DFT results

compound & symmetry & case & theory & remark & net spin moment of the cell [μB] & largest spin moment on one atom [μB] \\
\hline
NiTeO4 & P-1 & neutral O interstitial, 36-atom cell & PBEsol & doubtful: it relaxed to a cell whose proportions differ from the given one's by over 8% & 0.000 & 1.458 \\
RbVOBr$_4$ & C2, #5 & neutral H interstitial defect, 28-atom cell & LDA+U & - & 1 & 1.075 \\